Simulation summary

Formula & Space group & Case & Functional & Mean nearest-neighbor separation [Å] & Distance between the top and bottom atomic planes of the slab [Å] & Separation of the closest pair of atoms [Å] \\
\hline
Ga2SnTe & I-42d & (110) surface, 8.7 Å film & r²SCAN & 2.659 & 7.552 & 2.611 \\
Ga2AlB2As5 & R3m & (11-20) surface, 5.6 Å film & r²SCAN & 2.206 & 4.646 & 1.762 \\